DFT results

ωB97M-V//ωB97X-D3(BJ) predicts that the breakup of the free negative ion SiOCl(OH)⁻ into SiCl(OH)⁻ and O fragments (remark: not checked against measurements) has an E_diss at 0 K of 6.25 eV.
ωB97M-V//ωB97X-D3(BJ) gives gas-phase elimination of atomic bromine from GeBrI2⁺ yielding GeI2⁺ (remark: not checked against measurements) an E_diss at 0 K of 2.75 eV.